{"compound": "Ta3NbRu4", "space_group": "I4/mmm", "method": "optPBE-vdW", "remark": "doubtful: the cell and its end members may not have kept one structure", "mixing enthalpy with respect to P4/mmm TaRu and P4/mmm NbRu [meV per atom]": -0.563}